rev-vdW-DF2 predicts that C49-TiSi₂(021), Si-terminated, with one Si at 0.3 Å depth replaced by H (axes a < c < b, H sits at the side of the vacancy, whose formation is included) (remark: the real surface would probably be partly covered by its own adatoms) has a height h of H above the top atoms of the bare surface of 0.34 Å, a H displacement from the ideal lattice site of 2.40 Å, a shortest H–Si distance of 1.64 Å, a shortest H–Ti distance of 1.96 Å, a Bader charge of the hydrogen atom of -0.58 e and a maximum host-atom displacement Δr_max of 0.10 Å.
r2SCAN + harmonic transition-state theory on rescaled RPBE geometries and vibrations predicts that interstitial He diffusion in hexagonal Co (cobalt metal) in P6₃/mmc (ferromagnetic, in the fastest direction, along [001], under 1 bar of He, as if the solution stayed dilute and no compound formed) (remark: not checked against measurements; rough, as the barrier is comparable to kT; this functional tends to overestimate metals' moments) has a log₁₀ of the permeability Φ (atoms m⁻¹ s⁻¹) at 100 °C of -47.7, a log₁₀ of the permeability Φ (atoms m⁻¹ s⁻¹) at 400 °C of -19.2 and a log₁₀ of the permeability Φ (atoms m⁻¹ s⁻¹) at 800 °C of -6.0.
G0W0@ωB97X-D3(BJ)//ωB97X-D3(BJ) predicts that gaseous Mg(EtCp)(OH) (name: (ethylcyclopentadienyl)(hydroxo)magnesium) (remark: not checked against measurements) has a negative of the energy of occupied level 14 relative to vacuum, counted from the highest, degenerate levels grouped of 18.1 eV, a negative of the energy of occupied level 15 relative to vacuum, counted from the highest, degenerate levels grouped of 20.5 eV, a negative of the energy of occupied level 16 relative to vacuum, counted from the highest, degenerate levels grouped of 22.4 eV, a negative of the energy of occupied level 17 relative to vacuum, counted from the highest, degenerate levels grouped of 24.7 eV, a negative of the energy of occupied level 18 relative to vacuum, counted from the highest, degenerate levels grouped of 27.0 eV and a negative of the energy of occupied level 19 relative to vacuum, counted from the highest, degenerate levels grouped of 28.7 eV.
HSE06 on r2SCAN geometries gives a Ga atom (bonded to 5 O at 1.88 to 2.04 Å) in amorphous In-Ga mixed oxide with a molar In-to-Ga ratio of 1:5 (pristine, quenched model 3) (remark: such values missed their lab check; a learned potential made the glass) a ⁷¹Ga quadrupolar coupling constant C_Q of 17.0 MHz.
DFT (LDA) gives perovskite-structured KNbO₃ ((111)-oriented film, +2% biaxial strain, Cm, a_pc ≤ b_pc ≤ c_pc, single-domain, 0 K, clamped) (remark: the same calculation in r2SCAN+rVV10 missed its lab check; the cell is polar, so this may be a frozen ferroelectric's response) a static relative permittivity ε_r (lowest principal value) of 33.3, a middle eigenvalue of the static dielectric tensor of 48.5 and a maximum principal static relative permittivity of 63.0.
DFT-PBEsol predicts that the band of the rock of CH3 bonded to Si (mixed with the antisymmetric Si-C stretch of CH3 bonded to Si; the 4th highest in wavenumber of 4 such; 2 modes per cell) at the reacting site after the step SiMe3(NMe2) → SiMe3* + NMe2* on bare InP(110) (1.5 nm² cell) (remark: not checked against measurements; the product may have lower forms) has an absolute IR intensity A per cell (E-field perpendicular to the surface) of 0.1 km/mol.
r2SCAN + T-matrix and Boltzmann transport gives the point defect Na_Ga in zinc-blende gallium(III) antimonide (relaxed off-site Na, interstitial–vacancy-like configuration, defect charge -2, excluding scattering by free electrons and holes) (remark: this method missed its lab check on dopants that give free carriers; the defect's scattering is probably a little low) a κ_ph (T = 300 K, n_def = 1 × 10¹⁷ cm⁻³) of 36.0 W m⁻¹ K⁻¹, a κ_ph (T = 300 K, n_def = 1 × 10¹⁸ cm⁻³) of 34.4 W m⁻¹ K⁻¹, a phonon thermal conductivity at 300 K and a defect density of 1 × 10¹⁹ cm⁻³ of 25.5 W m⁻¹ K⁻¹, a 300 K lattice thermal conductivity at a defect density of 1E20 cm-3 of 11.6 W m⁻¹ K⁻¹ and a k_L (300 K, defect conc. 1e21 cm⁻³) of 4.06 W m⁻¹ K⁻¹.
DFT-r2SCAN predicts that a near-interfacial C_i defect in the SiO₂-on-4H-SiC(112̄0) structure (within the a-SiO₂ film, 4.6 Å away from interface no. 2, (1 O, 1 Si)-coordinated at net charge +2, (1 O, 2 Si)-coordinated at net charge -2) (remark: one site in one model; a metastable level in HSE06; includes a wider rearrangement of the stack; its rebonding leaves an atom further out short of a bond; not converged with the cell's size; the same calculation in HSE06 missed its lab check) has a position of the +2/+1 charge transition level relative to the valence-band maximum of 4H-SiC of 1.12 eV.
DFT-HSE06 gives substitutional P at the Se site in a freestanding 2H-WSe₂ monolayer under a compressive biaxial strain of 2% (remark: depends on the cell's size; such values missed their lab check) a (0/-) charge transition level above the VBM of 0.51 eV, a (0/-) charge transition level below the CBM of 1.64 eV and a position of the 0/-1 defect transition level relative to E_vac of -4.89 eV.
r2SCAN+rVV10 gives single layer SiGeS₂ of SnS type (upper: Si and S, lower: Ge and S) (whole-layer polarization reversal at constant lattice, s the path length counting all atoms) (remark: not checked against measurements) a metal-atom polar displacement along the armchair axis (s = 0.28 Å) of 0.62 Å, a metal-atom polar displacement along the armchair axis (s = 0.5 Å) of 0.46 Å, a metal-atom polar displacement along the armchair axis (s = 0.73 Å) of 0.30 Å, a metal-atom polar displacement along the armchair axis (s = 1.02 Å) of 0.12 Å, a metal-atom polar displacement along the armchair axis (s = 1.26 Å) of -0.01 Å and a metal-atom polar displacement along the armchair axis (s = 1.53 Å) of -0.13 Å.
RPBE ΔSCF on r2SCAN+rVV10 geometries predicts that an F atom (bonded to 2 W of the surface; one of 3 alike) of the adsorbed product of the step WF4* → WF3* + F* (earlier: WF6 dissociates at its bond to F, then the fragment gives F to the face) on adsorbate-free W(110) (areal coverage of 0.88 per square nanometer) (remark: not checked against measurements; the product may have lower forms) has a F 1s binding energy shift relative to F bonded to W in gas-phase WF₆ (work function of the adsorbate-free surface added) of -4.04 eV.
CCSD(T)//ωB97X-D3(BJ) predicts that the gas-phase dissociative electron attachment e⁻ + MoCl3(NCMe) → MoCl3⁻ + MeCN (NCMe: acetonitrile) (remark: not checked against measurements) has a thermodynamic threshold energy at 0 K of -1.73 eV.
B3LYP-D4/C-PCM predicts that the transition state in the aqueous oxidation of the Ge-Si bond of Ge(SiH3)2(OH)-SiH3 (a cluster model of SiGe) by H2SO5 (3 further explicit waters, etchant at 1 mol/L, its parts already together, one-step oxidation; at this point: Ge-O forms, Si-O forms, Ge-Si breaks, O-O breaks and 2 H transfers) has a Ge–Si distance to the leaving group of 2.468 Å, an imaginary frequency (absolute value) of 367 cm^-1, a length of the partially formed Ge-O bond of 2.746 Å and an angle of the bond being formed to the leaving-group bond of 41 degrees.
DFT-HSE06 predicts that the Cuᵢ-Zr_Hf associate in monoclinic hafnium dioxide in P2₁/c (charge +2, spin 1/2, about C1 symmetry, nucleus: O with 1 Cu at 1.91 Å, 2 Hf at 2.15 to 2.18 Å and 1 Zr at 2.23 Å, 1.91 Å from the atom with the most spin) has an isotropic hyperfine parameter a for ¹⁷O of -40.0 MHz, an electron–nuclear dipolar coupling constant T for ¹⁷O (A∥ = A_iso + 2T) of -16.3 MHz, an atomic spin population (Voronoi partitioning) of 0.090 electrons, a s-orbital spin population in the atom's PAW sphere of 0.005 electrons and a site-projected net spin of p character (PAW sphere) of 0.077 electrons.
DFT-r2SCAN predicts that the point defect Pd_Al in wurtzite aluminium nitride (q = -3) has a Pd displacement from the ideal lattice site of 0.46 Å.
r2SCAN+rVV10 predicts that the etch step (*O)SiF3 + HCl(g) + NH3(g) → *OH + NH3(g) + SiClF3(g) (HCl breaking the last Si-O back bond, with NH3 as the proton's relay; once the site has reacted with 2 HF) on α-cristobalite SiO₂(101) slab terminated by 4.9 single Si–OH groups per nm² of surface (1.63 nm² surface cell) (remark: not checked against measurements; a proton is already shared or passed in the adsorbed state) has a co-adsorption energy of the two reactant molecules (negative if bound) of -2.05 eV.
harmonic transition-state theory on optB88-vdW//rev-vdW-DF2 predicts that the reaction Ir(MeCp)(chd)* + O* → Ir(cyclo[CH2CHCHCHCHCH])(MeCp)* + OH* on Ir(111) (chd: 1,3-cyclohexadiene) (remark: the same calculation in rev-vdW-DF2 missed its lab check on barriers; an adsorbate's ring lies on the surface, and has nearly left its metal) has a log10 of the reverse reaction rate per site in s⁻¹ at unit coverages and 300 °C of -15.6.
r2SCAN+rVV10 gives a free-standing (-111) film of 6 cation layers cut from monoclinic (P21/c) Hf0.5Zr0.5O2 (Hf and Zr in alternate planes, 2×1 cell, bare, doped with 2 La for Hf and 1 O vacancy per 88 Å² cell, dopants in the second cation layer) (remark: this method missed its lab check) a segregation energy relative to the film center (negative if favorable) of -0.098 eV per La.
ωB97M-V/SMD//B3LYP-D4 gives the Ti-N bond-breaking reaction in wet etching of an oxidized titanium nitride surface (modeled as the cluster Ti(OH)₃-NHTi(OH)₃) by aqueous HBr (with 3 extra waters treated explicitly, 1 mol L⁻¹ preassembled etchant, metal first coordinates the incoming group) (remark: this method missed its lab check; rough, as its top isn't a saddle; the metal has fewer neighbors than in many solids, so may react far more easily than its film; the metal may hold too few waters; ωB97M-V's barriers on metals are below measured ones; forms with a further bridge, which can be much lower, were left out) a log10 of the Eyring rate constant per bond (s⁻¹) at 25 °C and 1 M preassociated etchant of 7.1.
DFT-PBEsol predicts that the Pd solute atom at the (110) surface of cubic Mo (molybdenum) in Im3̄m (unreconstructed vicinal (5 4 1̄) surface, steps along [11̄1], terrace width 11.5 Å, one Pd per 8.1 Å of step length, Pd substituting for a step-edge Mo atom) has a height relative to the unrelaxed step edge of -0.12 Å, a signed horizontal distance from the ideal, unrelaxed step edge (downhill positive) of -0.08 Å and a minimum Pd-Mo distance of 2.61 Å.
PBEsol on r2SCAN+rVV10 geometries predicts that the Al(001)/PbTiO₃(001)/SrRuO₃(001) capacitor, listed top to bottom, with SrO-ended SrRuO₃ and tetragonal P4mm PbTiO₃, in short circuit (thickness 17 cation planes, TiO₂ ending, SrRuO₃ (cubic perovskite) and Al (fcc) strained to fit the film, abrupt monodomain, downward polarization) (remark: the same calculation in HSE06 missed its lab check; an electrode reconstructed; carriers spilled into the film in r2SCAN+rVV10, so barriers and fields reflect a pinned band edge, not the interface) has an electron Schottky barrier height with polarization pointing away from the interface of -0.13 eV, an electron Schottky barrier height with polarization pointing toward the interface of -0.18 eV, an E_F − E_V at the interface that the polarisation points away from of 1.78 eV and an E_F − E_V at the interface that the polarisation points towards of 1.84 eV.
HSE06-D3(BJ) on r2SCAN+rVV10 geometries predicts that a bilayer of H-WSeTe (Se-W-Te from the bottom) midway between AbA BcB and AbA CaC stacking (anion positions in capital letters, lowest atomic plane first) (remark: not checked against measurements) has an electrostatic potential jump from the vacuum below to the vacuum above of 1448.5 mV.
rev-vdW-DF2 gives the transition state for diffusion of F into the Si-terminated PtSi(011) surface (axes b < a < c, 1.3 F atoms/nm², between its most stable site up to 2.37 Å deep and that 2.37 to 4.73 Å deep) a height h of F above the top atoms of the bare surface of -4.44 Å, a shortest F–Si distance of 1.65 Å and a Bader charge of the fluorine atom of -0.90 e.
rev-vdW-DF2 predicts that B at a subsurface interstitial site of Ru(101̄0) (B areal density 1.4 nm⁻², energetically preferred site in the top 2.15 Å of the solid) (remark: a host atom moved far off its site) has a height h of B above the top atoms of the bare surface of -0.57 Å, a shortest B–Ru distance of 1.97 Å and a Bader charge of the boron atom of 0.16 e.
r2SCAN+rVV10 predicts that one triplet O2 molecule in As₂Se₃ (amorphous) (solute at rest in its lowest-energy site in one amorphous cell, centred 2.8 Å from the nearest atom of the solute-free host, minimum solute–host separation r(O–As) = 3.00 Å) (remark: a learned potential made the glass; the search can miss sites where the gas takes an electron or reacts) has a harmonic vibrational frequency of the guest's highest mode with the glass atoms frozen of 1550 cm^-1, a 2nd highest harmonic vibrational wavenumber of the guest in the rigid glass of 130 cm^-1, a rigid-host harmonic frequency ω of guest mode 3 (in descending order of frequency) of 110 cm^-1, a 4th highest harmonic vibrational wavenumber of the guest in the rigid glass of 80 cm^-1 and a 5th highest harmonic vibrational wavenumber of the guest in the rigid glass of 40 cm^-1.
r2SCAN+rVV10 predicts that the etch step (*Si)(*SiH)2Si(OH) + H2O(g) + NH3(g) → (*SiH)2Si(OH)2 + *SiH + NH3(g) (H2O breaking the Si-Si back bond, with NH3 as the proton's relay) on Si(110), with one H on each top Si atom (1.25 nm² cell) (remark: its k-points omit Γ, so the gap may be too wide) has a highest occupied level of the slab relative to the vacuum level before reaction of -5.38 eV, a lowest unoccupied level of the slab relative to the vacuum level before reaction of -3.31 eV, a highest occupied eigenvalue of the reacted slab, referenced to the vacuum level, with no gas-phase products present of -5.19 eV and a vacuum-referenced energy of the slab's lowest unoccupied state after reaction and desorption of any volatile product of -3.09 eV.
r2SCAN on HSE06 geometries gives the Cᵢ-C_Si associate in 4H-carborundum (4H polytype, charge +1, spin 1/2, on the quasi-cubic site of Si, about Cs symmetry, nucleus: Si with 4 C at 1.86 to 1.89 Å, 2.6 Å from the atom with the most spin, mean of 2 alike) (remark: the isotropic part lacks core polarization) a ²⁹Si a_iso of -55.7 MHz and an anisotropic part b of the silicon-29 hyperfine interaction (where A∥ = a + 2b) of -2.95 MHz.
r2SCAN+rVV10//rev-vdW-DF2 predicts that the reaction Ru(CO)4* → Ru(CO)3* + CO* on Al/Ru-terminated RuAl(110) (remark: the same calculation in rev-vdW-DF2 missed its lab check; a bond is so stretched that an adsorbate may be little more than its pieces; a ligand is bound by another atom than usual; the energy of spin polarization is rev-vdW-DF2's; the barrier may be far too high, as the path may not begin at the reactant's lowest pose; it probably has a faster way to split; the saddle is mainly another motion than the bond's breaking; the slab's lower magnetic state isn't used; further bonds break past the saddle) has a forward activation barrier from the adsorbed reactant of 0.86 eV.
DFT-r2SCAN gives an O atom (bonded to 2 In and 1 Zn; 3.10 Å from the defect) at an O vacancy holding two H (charge 0; as two H on metals; the missing O was bonded to 3 In and 1 Ga; nearest metals Ga at 1.9 Å, In at 2.3 Å, In at 2.4 Å, In at 2.8 Å and Zn at 3.3 Å) in amorphous InGaZnO₄ with a low mass density of 5.53 g cm⁻³ (remark: such values missed their lab check; a learned potential made the glass; includes a lasting rearrangement of the glass) a nuclear quadrupole coupling constant C_Q of ¹⁷O of 4.11 MHz and an asymmetry η_Q of the quadrupole coupling tensor of 0.25.
r2SCAN+rVV10 predicts that a normal Si-Si bond near the interface between SiO₂ and Si₀.₇₅Ge₀.₂₅(001) strained to the Si lattice constant (1.5 Å into the Si0.75Ge0.25 from interface 1, total charge 0, reaction: Si-Si + H2 → Si-H + H-Si) (remark: one path at one site in one model; not checked against measurements) has a ΔE‡ (forward) of 1.04 eV, a reverse barrier of 1.46 eV and a ΔE = E_final − E_initial of -0.42 eV.
r2SCAN ΔSCF on r2SCAN+rVV10 geometries predicts that a surface Si atom (bonded to 3 Co and 2 Si, and to Cl and Nb of the adsorbate; level with the adsorbate-free surface's top heavy atom; one of 2 alike) beside reacted NbCl5 (split into Cl3Nb (on Co and Si) and 2 × Cl (on Si)) on clean Si-Co-Si trilayer-terminated CoSi₂(111) (areal coverage of 0.91 per square nanometer) (remark: its lab check passed, but had no case like this; other products may be lower) has a Si 2p3/2 core-level binding energy relative to E_F (calibrated against one experimental peak) of 99.62 eV, an E_B(Si 2p3/2) − E_B(substrate Si 2p3/2) of 0.23 eV, a Si 2p3/2 initial-state shift vs. the substrate line of 0.18 eV and a final-state term of ΔE_B(Si 2p3/2) relative to the substrate peak of 0.05 eV.
r2SCAN+rVV10 predicts that an N atom (in C8H21N3Ta; bonded to 2 C and Ta) of the adsorbed product of the step N-Ta(NtBu)(NEt2)2* + NH3 → N-Ta(NtBu)(NH2)(NEt2)* + HNEt2 (earlier: Ta(NtBu)(NEt2)3 binds at N-H and loses NEt2 as HNEt2) on Si₃N₄(0001) (β phase, NH₂: 6.0 nm⁻², NH: 6.0 nm⁻²) (areal coverage of 0.67 per square nanometer) (remark: the product may have lower forms) has a distance from N to its nearest bonded C neighbour of 1.45 Å, a N-C bond length (max) of 1.46 Å, a d_N-Ta of 1.98 Å and a height relative to the topmost heavy atom of the surface before adsorption of 2.5 Å.